- the gas-phase dissociative ionization e⁻ + SnClI3 → SnClI2 + I⁺ + 2 e⁻: CCSD(T)//ωB97X-D3(BJ) (remark: not checked against measurements) thermochemical threshold energy at 0 K 12.55 eV
- gas-phase dissociation SiH3(SMe) → SiH2(SMe) + H: CCSD(T)//ωB97X-D3(BJ) (remark: not checked against measurements) bond dissociation energy at 0 K 3.80 eV
- gaseous Ru(dmae)2⁻, anion of: bis(2-dimethylaminoethoxo)ruthenium: ωB97M-V//ωB97X-D3(BJ) ground-state spin multiplicity 2
- the reaction Co(EtCp)2(g) + SiHCl3(g) → CoSi(s) + 2 cyclo[C(CHCH3)CHCHCHCH](g) + 3 HCl(g): ωB97M-V with measured sublimation enthalpies and rev-vdW-DF2's formation energy of the solid (remark: this method missed its lab check) reaction enthalpy at 298 K 2.70 eV
- aluminium (Al) [Fm-3m], CTB on (111), 3% compressive strain normal to the plane, including the work done against the constant normal stress: LDA on r2SCAN geometries (remark: not checked against measurements) fault energy 71.3 mJ/m²
- gas-phase reaction Si(CH3)3(N(CH3)2) + Si(NH2)(OSiH3)3 → Si(CH3)3(NH2) + Si(OSiH3)3(N(CH3)2), second reactant: a molecular model of an amino group on oxide; surface modeled: silicon oxynitride: PW6B95-D3(BJ)//ωB97X-D3(BJ) (remark: not checked against measurements) reaction enthalpy at 298 K -4.1 kJ/mol
- reactant complex of the gas-phase reaction Si(CH3)2(N(CH3)2)2 + Si(OH)2(OSiH3)2 → Si(CH3)2(N(CH3)2)(OSi(OH)(OSiH3)2) + HN(CH3)2, singlet; second reactant: a molecular model of a geminal silanol; surface modeled: silica: ωB97X-D3(BJ) Si-N distance (bond that the reaction breaks) 1.75 Å, Si-N Mayer bond order (bond that the reaction breaks) 0.98, H-O distance (bond that the reaction breaks) 0.99 Å, H-O Mayer bond order (bond that the reaction breaks) 0.88, Si-O distance (bond that the reaction forms) 3.83 Å, Si-O Mayer bond order (bond that the reaction forms) 0.00
- amorphous HfO2 with 6.7 F per nm², (dimethylamino)trimethylsilane adsorbed, 1.19 nm² cell: HSE06-D3(BJ)//r2SCAN+rVV10 (remark: not checked against measurements; one patch of a glass that a learned potential made; the slab has a lower form) molecular adsorption energy (negative if bound) -1.66 eV
- SiOCH-like methylated a-SiO2 (2.8 Si-CH3/nm², 1.4 OH/nm²) after MoF6 has reacted with surface O-H to give surface O-MoF5 and release HF, H2 adsorbed, 1.45 nm² supercell, gas pressure 10 Pa: transition-state theory on optB88-vdW//r2SCAN+rVV10 (remark: not checked against measurements; one patch of a glass that a learned potential made; the slab may have a lower form) log10 of the equilibrium fractional coverage by the intact molecule, ignoring reactions (250 °C) -6.6
- layered hexagonal ZnO alloyed with Mg (50% of the cation sublattice), flat layers imposed, ε_xx = ε_yy = -3% referred to the wurtzite phase's (0001) plane, one SQS realization, Zn24Mg24O48: PBEsol (remark: not checked against measurements) energy relative to the wurtzite film 342.1 meV per formula unit
- isolated neutral He–Ta diatomic system, lowest-lying state found, classical elastic scattering, repulsive part of the interaction, Ta initially at rest, vs. He lab kinetic energy: scalar-relativistic r2SCAN (remark: not checked against measurements) nuclear stopping cross section (at 102 eV) 7.48 eV Å², nuclear stopping cross section (at 307 eV) 11.6 eV Å², nuclear stopping cross section (at 1022 eV) 16.6 eV Å², nuclear stopping cross section (at 3066 eV) 20.1 eV Å²
- hexagonal wurtzite GaN, stress-free, uniform polarization reversal through the layered hexagonal structure: RPA@r2SCAN on r2SCAN+rVV10 geometries (remark: not checked against measurements) switching barrier 488.3 meV per formula unit
- the gas-phase ion-pair formation e⁻ + SiEt2Cl → SiEtCl⁻ + C2H5⁺ + e⁻: B2GP-PLYP-D3(BJ)//ωB97X-D3(BJ) (remark: not checked against measurements) thermochemical threshold energy at 0 K 9.46 eV
- elementary step COH* + * → CO* + H* on Ni(111): RPBE//rev-vdW-DF2 activation barrier from the adsorbed reactant 1.08 eV
- gas-phase reaction H2O + Si(CH3)(OSiH3)3 → CH4 + Si(OH)(OSiH3)3, second reactant: a molecular model of a methyl; surface modeled: a low-k organosilicate: transition-state theory with Eckart tunneling on CCSD(T)//ωB97X-D3(BJ) (remark: not checked against measurements) log10 of the rate constant in cm³ molecule⁻¹ s⁻¹ (100 °C, high-pressure limit) -40.1, log10 of the rate constant in cm³ molecule⁻¹ s⁻¹ (200 °C, high-pressure limit) -34.7, log10 of the rate constant in cm³ molecule⁻¹ s⁻¹ (300 °C, high-pressure limit) -31.1, log10 of the rate constant in cm³ molecule⁻¹ s⁻¹ (400 °C, high-pressure limit) -28.5
- bond scission in CCHCHCHC* to give CHCHCHC* and a carbon adatom on Rh(111) with a pre-existing nitrogen adlayer of 4.0 atoms per nm², supercell area of 1.01 nm²: harmonic transition-state theory on r2SCAN+rVV10//rev-vdW-DF2 (remark: the same calculation in rev-vdW-DF2 missed its lab check on clean surfaces' barriers; the slab's lower magnetic state isn't used) log10 of the forward rate constant in s⁻¹ (200 °C) -5.2, log10 of the forward rate constant in s⁻¹ (300 °C) -2.1, log10 of the forward rate constant in s⁻¹ (400 °C) 0.1